ωB97M-V/SMD//B3LYP-D4 predicts that the intermediate in the aqueous oxidation of the Si-Si bond of Si(GeH3)(SiH3)(OH)-SiH3 (a cluster model of SiGe) by H2O2 (3 further explicit waters, etchant at 1 mol/L, multistep oxidation; at this point: adduct) has a WBI(Si–Si_leaving) of 0.92, an IAO-derived charge of the silicon center of 0.73 e and a leaving Si atom charge (IAO) of 0.33 e.

ωB97M-V/SMD//B3LYP-D4 gives the intermediate in the aqueous oxidation of the Si-Si bond of SiH(OH)-SiH2 in the ring SiH(OH)(SiH2)3 (a cluster model of amorphous silicon) by HO2⁻ (3 further explicit waters, etchant at 1 mol/L, multistep oxidation; at this point: adduct) a WBI(Si–Si_leaving) of 0.69, an IAO-derived charge of the silicon center of 0.93 e and a leaving Si atom charge (IAO) of -0.03 e.

ωB97M-V/SMD//B3LYP-D4 gives aqueous Si(OH)F-Si on an edge of a ten-atom cage cut from silicon and capped with H, as on a (100) face (before any attack on the bond shown by the dash) a WBI(Si–Si_leaving) of 0.93, an IAO-derived charge of the silicon center of 1.17 e, a leaving Si atom charge (IAO) of -0.03 e, an E_HOMO of -9.118 eV and a lowest unoccupied molecular orbital (LUMO) energy (state may be diffuse) of 0.292 eV.

ωB97M-V/SMD//B3LYP-D4 gives the second transition state in the aqueous cleavage of the Si-Si bond of Si(OH)3-SiH3 (a cluster model of silicon) by F⁻ (6 further explicit waters, etchant at 1 mol/L, associative path; at this point: Si-Si breaks) a WBI(Si–Si_leaving) of 0.24, an IAO-derived charge of the silicon center of 1.90 e and a leaving Si atom charge (IAO) of -0.26 e.